{"compound": "W3Ge4", "space_group": "I4/mmm", "method": "DFT-PBEsol", "Voigt–Reuss–Hill shear modulus [GPa]": 151.6, "polycrystalline Young's modulus (Hill) [GPa]": 366.2, "elastic stiffness coefficient c11 [GPa]": 340.7, "elastic stiffness coefficient c12 [GPa]": 159.1, "elastic stiffness coefficient c13 [GPa]": 127.0, "elastic stiffness coefficient c33 [GPa]": 369.6}
{"compound": "Ba2BeN2", "space_group": "I4/mmm", "system": "+1.5% uniaxial strain along [100]", "method": "hybrid DFT (HSE06)", "calculated lowest direct band-gap energy E_dir [eV]": 1.621}